Calculated properties

Within vdW-DF-C09, a (001)-oriented surface of IrBi2 intermetallic in C2/m, #12 (thickness t = 11.7 Å) (remark: doubtful: it includes the strain energy of another functional's geometry) is found to have a surface energy of 0.88 J/m². Within DFT-r2SCAN, a (010)-oriented surface of W4Ni3 intermetallic in Cm, #8 (thickness t = 5.3 Å) (remark: doubtful: the cells may differ in a second way, such as a distortion that only some of them made, so their differences needn't come from the stated change) is found to have a surface energy of 2.65 J/m². Within EAM (force field), a (001)-oriented surface of Ti3MoPt intermetallic in Cmcm, #63 (thickness t = 8.8 Å) is found to have a surface energy of 1.65 J/m². A (010)-oriented surface of V4W5 intermetallic in C2/m, #12 (thickness t = 6.5 Å) was studied in DFT-r2SCAN, where its surface energy equals 3.34 J/m². a Sb3Se2Te2(110) slab in C2/m, #12 (thickness t = 12.2 Å) was studied in HISS (remark: doubtful: it includes the strain energy of another functional's geometry), where its surface energy equals 0.10 J/m². a wurtzite BrLi(10-10) slab (thickness t = 3.6 Å) was studied in DFT (LDA) (remark: doubtful: it includes the strain energy of another functional's geometry), where its surface energy equals 0.23 J/m². Within DFT-PBEsol, a (11-20)-oriented surface of Ti4InBiN2 (titanium indium bismuth nitride) in P-6m2, #187 (thickness t = 8.0 Å) is found to have a surface energy of 1.56 J/m². Within DFT-PBEsol, the (110) surface of RuPtNi2Al2 in P4mm (5.9 Å film) is found to have a surface energy of 2.15 J/m². Within DFT-r2SCAN, a (10-10)-oriented surface of Mg2RhSi (magnesium rhodium silicide) in P6_3/mmc, #194 (thickness t = 7.2 Å) is found to have a surface energy of 1.70 J/m². Within optPBE-vdW, the (100) surface of YIr3 in C2/m (12.9 Å film) (remark: doubtful: it includes the strain energy of another functional's geometry) is found to have a surface energy of 2.03 J/m². Within MS-PBEl, the (001) surface of TiPd8 in I4/mmm (3.9 Å film) (remark: doubtful: it includes the strain energy of another functional's geometry) is found to have a surface energy of 1.78 J/m². The (110) surface of SrAuAs in I41md (7.7 Å film) was studied in DFT-HSE06 (remark: doubtful: it includes the strain energy of another functional's geometry), where its surface energy equals 0.57 J/m². Within r2SCAN+SOC, a (100)-oriented surface of MgHf2In3 intermetallic in Cmmm, #65 (thickness t = 6.2 Å) (remark: doubtful: it includes the strain energy of another functional's geometry) is found to have a surface energy of 1.49 J/m². Within DFT-HSE06, a (010)-oriented surface of TaPd2 intermetallic in Immm, #71 (thickness t = 9.6 Å) (remark: doubtful: it includes the strain energy of another functional's geometry) is found to have a surface energy of 2.59 J/m². A (100)-oriented surface of V7Si (vanadium silicide) in I4/mmm, #139 (thickness t = 8.4 Å) was studied in MACE-MPA-0 (machine-learned potential), where its surface energy equals 2.36 J/m². Within DFT-HSE06, a (110)-oriented surface of Hf3Zr2C5 (hafnium zirconium carbide) in I4/mmm, #139 (thickness t = 9.3 Å) (remark: doubtful: it includes the strain energy of another functional's geometry) is found to have a surface energy of 1.83 J/m².